* NiPtAu2Ag4 [Pm], +3% biaxial strain in the (001) plane, other dimensions held: EAM (force field) strain energy per atom 23.12 meV atom⁻¹, mean in-plane normal stress in the tension-positive convention 6.946 GPa
* Pb2CdS3 [I4/mmm, #139], (110) biaxial strain, ε = +1.5%: GGA-PBEsol strain energy per atom 4.188 meV atom⁻¹, mean in-plane normal stress in the tension-positive convention 1.896 GPa
* WC-type zirconium monotelluride, uniaxial strain ∥ [1-100]: +3%: PET-MAD-S 1.6 (machine-learned potential) strain energy per atom 6.814 meV atom⁻¹, σ_uniaxial (tensile > 0) 2.892 GPa
* zinc-blende mercury selenide [F-43m, #216], applied [110]–[001] shear of +2.4%: Stillinger-Weber (force field) strain energy per atom 1.153 meV atom⁻¹, shear stress τ 0.547 GPa
* Cu2CdGeTe4 [I-4], -3% biaxial strain in the (001) plane: GGA-PBEsol strain energy per atom 10.58 meV atom⁻¹, mean in-plane normal stress in the tension-positive convention -1.971 GPa
* Pb4CdS3Se2 [R3m, #160], (11-20) biaxial strain, ε = +0.75%: r²SCAN strain energy per atom 0.674 meV atom⁻¹, mean in-plane normal stress in the tension-positive convention 0.598 GPa
* ZrTi5S8 [Cmmm], -3% uniaxial strain along [001]: MACE-MPA-0 (machine-learned potential) strain energy per atom 5.029 meV atom⁻¹, σ_uniaxial (tensile > 0) -3.289 GPa
* D019 trititanium aluminide, (11-20) biaxial strain, ε = +1%: r²SCAN strain energy per atom 2.274 meV atom⁻¹, mean in-plane normal stress in the tension-positive convention 2.226 GPa
* NaBaTiBiO6 [F-43m, #216], (001) biaxial strain, ε = -0.5%: GGA-PBEsol strain energy per atom 0.806 meV atom⁻¹, mean in-plane normal stress in the tension-positive convention -1.697 GPa
* Sr4CuAg3Zn2 [Cm, #8], (001) biaxial strain, ε = +1%: PET-OMat-S (machine-learned potential) strain energy per atom 0.826 meV atom⁻¹, mean in-plane normal stress in the tension-positive convention 0.487 GPa
* La3Ni4Ga2 [C2/m, #12], (100) biaxial strain, ε_∥ = +1.6%, ε_⊥ = 0: r²SCAN strain energy per atom 5.357 meV atom⁻¹, mean in-plane normal stress in the tension-positive convention 2.911 GPa
* MgZnSe2 [P-6m2], +1% uniaxial strain along [0001]: LDA strain energy per atom 0.550 meV atom⁻¹, σ_uniaxial (tensile > 0) 0.801 GPa
* Co3Pd4Ni [Pmm2], -1% uniaxial strain along [010]: EAM (force field) strain energy per atom 0.742 meV atom⁻¹, σ_uniaxial (tensile > 0) -1.804 GPa
* Ag2SnS2Te [Cmc2_1, #36], uniaxial strain ∥ [100]: +0.5%: r²SCAN strain energy per atom 0.073 meV atom⁻¹, σ_uniaxial (tensile > 0) 0.209 GPa
* Ni3Al5 [C2/m, #12], (001) biaxial strain, ε = +1.5%: PET-OMat-S (machine-learned potential) strain energy per atom 2.415 meV atom⁻¹, mean in-plane normal stress in the tension-positive convention 1.907 GPa
* Ta3Ru4Cu [Pmmm], -2% uniaxial strain along [001]: MACE-MPA-0 (machine-learned potential) strain energy per atom 4.790 meV atom⁻¹, σ_uniaxial (tensile > 0) -5.043 GPa